Simulation summary

## SrZn5 (space group P6/mmm)
PET-OMAD-S (machine-learned potential) results
remark: without LO-TO splitting
maximum zone-center phonon frequency (no LO-TO splitting): 213 cm-1

## antifluorite Li2S (space group Fm-3m)
GW (G0W0 from PBE) results
calculated band gap: 5.00 eV